crystal & case & method & remark & lowest single-hop migration barrier of Cl, charge -1 [eV] \\
\hline
a-InGaZnO$_{4}$:Cl_i & average over sites & DD-PBE0 & a learned potential made the glass; not checked against measurements; a lower hop is often missed; one hop doesn't show how mobile it is & 1.22 \\